* Cu4Rh (#87), neutral Rh monovacancy, 30-atom cell, Rh-rich: GGA-PBEsol energy of formation 0.8 eV
* ordered In0.4Ga0.2Al0.4As(010) slab (#44), 4.1 Å film: HISS+SOC CBM depth below vacuum 3.5 eV
* Zn2BeSSe2 (#44): MACE-MPA-0 (machine-learned potential) bulk modulus 66 GPa
* PtMo12Ge3 (#47), substitutional As on the Ge site (site 2 of 2), 1 in 6: GGA-PBEsol D(E) averaged from about 0.4 eV below to about 0.4 eV above EF 0.529 states/eV per atom
* Sc2Rh4Pt2B (I4/mmm), neutral Rh-on-Pt antisite, 36-atom cell: HSE06 hybrid DFT D(E) averaged from about 0.4 eV below to about 0.4 eV above EF 0.524 states/eV per atom
* CsAsH2(010) slab (#8), 8.9 Å film: GGA-PBEsol surface energy 0.2 J m⁻²
* TaZr2TiSe8 (#12), substitutional Br on the Se site (site 1 of 4), 1 in 16: rVV10 substitution energy -0.5 eV
* Pb4CdSe2STe2 (Cm): r2SCAN meta-GGA (remark: doubtful) electron effective mass m* 0.21 m0
* ordered In0.75Ga0.25As (#115), substitutional Sn on the In site (site 3 of 3), 1 in 12: r²SCAN+D3(BJ) computed highest occupied to lowest unoccupied eigenvalue gap 0.000 eV
* Sc2Y3 (#166): PET-OMat-S (machine-learned potential) lowest zone-centre optic mode frequency (negative when imaginary) 43.51 cm^-1
* Ca2Ni3P4 (P-4m2), neutral Ni vacancy (site 2 of 3), 36-atom cell, from the pure elements: N12 (remark: doubtful: it includes the strain energy of another functional's geometry) energy of formation 1.9 eV
* AlB2-type MgB2, substitutional Zr on the Mg site, 6.25% Zr: DFT-LDA D(E) averaged from about 0.4 eV below to about 0.4 eV above EF 0.209 states/eV per atom
* Ca2TeCl2 (#164): PET-MAD-S 1.6 (machine-learned potential) C11 63.80 GPa, C12 27.13 GPa, C13 32.80 GPa, C33 23.32 GPa, C44 29.61 GPa
* ordered TiTa0.5Nb0.5C (#156), neutral Nb monovacancy (site 1 of 2), 48-atom cell: r2SCAN meta-GGA average outward displacement of the defect's nearest neighbors 0.071 Å, maximum host-atom displacement 0.106 Å
* HfSrP2(11-20) slab (#160), 11.5 Å film: HSE06 hybrid DFT ionization potential 3.6 eV
* TaHfN (#129): GGA-PBEsol (remark: without LO-TO splitting) highest Γ-point phonon frequency 574 cm^-1